Computed values

formula; case; functional; remark; result
MeCpRh(CHD) + NH₃ thermal ALD process for Rh on Rh(211); doses: 10 Pa for 2 s then 100 Pa for 10 s, with 5 s purges, chd: 1,3-cyclohexadiene; a mean-field microkinetic model on r2SCAN+rVV10//rev-vdW-DF2 (worse than guessing on published processes); "this model missed its lab check; every site acts as a step edge in the model; the precursor already loosens a ligand as it lands; the model has no sink for the precursor's carbon, so any that stays limits growth; the slab's lower magnetic state isn't used; self-limited growth"; net Rh atom uptake per ALD cycle at 400 °C 25 atoms/nm²
RhSi thermal ALD with sequential [RhCl(CO)₂]2 and SiH₃CH₃ pulses on Si-terminated RhSi(011) (MnP-type cell with b < a < c); doses: 10 Pa for 2 s then 100 Pa for 10 s, with 5 s purges; a mean-field microkinetic model on RPBE//rev-vdW-DF2 (worse than guessing on published processes); "this model missed its lab check; growth from the precursor alone may be false; the model has no sink for the precursor's carbon, so any that stays limits growth; some by-products' volatility is assumed; saturation is unsure, as dense layers rebuild the surface; no growth of RhSi, with solid C favoured; that may be false, as this functional puts deposition too far uphill"; net Rh atom uptake per ALD cycle at 100 °C 0.070 atoms/nm²